DFT results

At the r²SCAN level, Ra2GeF8 [C2/m] shows an energy offset between the first and second valence bands of 0.00 eV. According to r²SCAN, rhombohedral Li4Sc3USe8 [R-3m] has an ωp of 0.68 eV, an RMS Fermi velocity of 2.21 ×10⁵ m/s, a resistivity–mean free path product (ρλ) of 249 ×10⁻¹⁶ Ω m², a smallest principal plasma frequency of 0.43 eV, a max. plasma freq. of 0.77 eV and a figure of merit ρλ along the optimal transport axis of 195 ×10⁻¹⁶ Ω m². At the r²SCAN level, orthorhombic SrMnN3 [Cmcm] shows a theoretical density of 4.50 g/cm^3. At the r²SCAN level, cubic Ca3YAs3 [P213] shows an energy offset between the first and second valence bands of 0.00 eV. According to r²SCAN, trigonal Ba3Sn8Bi [P3m1] has an ωp of 2.02 eV, an RMS Fermi velocity of 2.74 ×10⁵ m/s and a resistivity–mean free path product (ρλ) of 35.5 ×10⁻¹⁶ Ω m². According to r²SCAN, cubic SrYAgSn [F-43m] has a total DOS at the Fermi energy calculated with SOC of 0.37 per eV per atom. According to r2SCAN+rVV10, orthorhombic Cs2MnSe2 [Ibam] has a theoretical density of 4.47 g/cm^3. According to r²SCAN, tetragonal YPdAsO [P4/nmm] has an imaginary part of the dielectric constant due to interband transitions at 3 eV of 9.0 and an imaginary part of the dielectric constant due to interband transitions at 5 eV of 6.3. According to r²SCAN, tetragonal BaScSi [P4/nmm] has a first-neighbor distance r(Sc–Si) of 2.78 Å and a first-neighbor distance r(Ba–Si) of 3.50 Å. According to r²SCAN, Mg2FeRuP2 [Ibam] has a DOS at the Fermi level of 0.50 per eV per atom. According to r²SCAN, MgHfAu2 [Fm-3m] has an average partial charge on magnesium by Bader partitioning of 1.61 e, an average partial charge on hafnium by Bader partitioning of 1.79 e and an average partial charge on gold by Bader partitioning of -1.70 e. According to r2SCAN+rVV10, Rb2SrCaBr6 [P21/c] has an occupation n_4p per Rb atom of 6.0, a Rb 4p-band center vs. VBM (occupied states) of -8.72 eV, an occupation n_4p per Br atom of 5.8 and a Br 4p-band center vs. VBM (occupied states) of -0.75 eV. According to r²SCAN, tetragonal Sc5Zr4 [I4/mmm] has a mean Sc Bader volume of 17.2 Å³ and a mean Zr Bader volume of 32.4 Å³. At the r²SCAN level, Ba2CaPt4Ga3 [P-4m2] shows a V/N of 22.3 Å3/atom. According to r2SCAN+U, triclinic Pb5Ti5O14 [P1] has an average partial charge on lead by Bader partitioning of 1.26 e, an average partial charge on titanium by Bader partitioning of 2.25 e and an average partial charge on oxygen by Bader partitioning of -1.25 e. According to r²SCAN, tetragonal Sc4Mg3Zn [P4/mmm] has a zinc electric field gradient (Vzz) of -0.72 ×10²¹ V/m², a Zn quadrupolar asymmetry parameter ηQ of 0.00, a Zn NQCC (absolute value) of 2.13 MHz and a highest-frequency Zn NQR line of 0.639 MHz. At the r²SCAN level, tetragonal Sm2CoGa8 [P4/mmm] shows a shear elastic modulus of 52.8 GPa, an elastic modulus of 131 GPa, a Poisson coefficient of 0.24, a theoretical density of 7.58 g/cm^3, an inverse volume compressibility of 83.1 GPa and a universal anisotropy index (5G_V/GR + KV/KR − 6) of 0.05. According to r2SCAN+rVV10, the 121Sb nuclear gamma resonance (NGR) spectrum of rhombohedral CdGaSbTe [R3m] has a δ(Sb) relative to InSb of 0.63 mm/s, a Sb Mössbauer quadrupole coupling constant e²qQ of 4.55 mm/s, an antimony electric field gradient (Vzz) of -10.4 ×10²¹ V/m² and a Sb quadrupolar asymmetry parameter ηQ of 0.00. According to r²SCAN, tetragonal Cu2FeAl [P4/mmm] has an abs. cross section per particle volume (small sphere in water, 400–700 nm) of 16 μm²/μm³ and an abs. cross section per particle volume (small sphere in water, 700–1350 nm) of 3.8 μm²/μm³. At the r2SCAN+U level, Ca2LaCu2GaO7 [P1] shows a mean Ca Bader volume of 12.0 Å³, a mean La Bader volume of 17.6 Å³, a mean Cu Bader volume of 9.9 Å³, a mean Ga Bader volume of 9.2 Å³ and a mean O Bader volume of 13.6 Å³. According to r²SCAN, tetragonal ScTiAu4 [P4/mmm] has a d ln μ/d ln V of the magnetic moment μ of 2.51 and an inverse volume compressibility of 146 GPa. At the r2SCAN+rVV10 level, monoclinic TlAgTe3 [C2/c] shows a first-neighbor distance r(Ag–Te) of 2.68 Å, a smallest tellurium–tellurium separation d_min of 2.85 Å and a first-neighbor distance r(Tl–Ag) of 3.04 Å. At the r²SCAN level, tetragonal ScFe4Ge2 [P42/mnm] shows a DOS at the Fermi level of 0.62 per eV per atom. According to r²SCAN, cubic Sr2Ca6IrAg [Fm-3m] (remark: metallic, and in good metals electrons carry most of the heat) has a bulk-to-shear modulus ratio of 1.93, a longitudinal speed of sound of 3.60 km s⁻¹, a transverse wave speed cT of 1.99 km s⁻¹, an average elastic wave velocity vm of 2.22 km s⁻¹, a Debye temperature θD of 195 K and a lower limit of lattice thermal conductivity of 0.37 W/(m·K).